{"compound": "FrLaF₄", "space_group": "Pnma", "method": "r2SCAN", "shear modulus [GPa]": 23, "Young's modulus [GPa]": 60}
{"compound": "K3AgHgSb2", "space_group": "Pc", "method": "r2SCAN", "shear modulus [GPa]": 6, "Young's modulus [GPa]": 15}
{"compound": "RbBaZrNbO₆", "space_group": "F-43m", "method": "r2SCAN", "shear modulus [GPa]": 98, "Young's modulus [GPa]": 243}
{"compound": "BaCu₂Au₃", "space_group": "P6/mmm", "method": "r2SCAN", "shear modulus [GPa]": 20, "Young's modulus [GPa]": 57}
{"compound": "antiperovskite Sr3SbN", "space_group": "Pm-3m", "method": "r²SCAN+rVV10", "shear modulus [GPa]": 43, "Young's modulus [GPa]": 101}
{"compound": "Rh2BiSb", "space_group": "P21/m", "method": "r²SCAN+D4", "shear modulus [GPa]": 49, "Young's modulus [GPa]": 132}
{"compound": "Cs2Ga2Te5", "space_group": "C2/c", "method": "r²SCAN+rVV10", "shear modulus [GPa]": 7, "Young's modulus [GPa]": 18}
{"compound": "GdBi₃O₆", "space_group": "C2/c", "method": "r2SCAN", "shear modulus [GPa]": 21, "Young's modulus [GPa]": 51}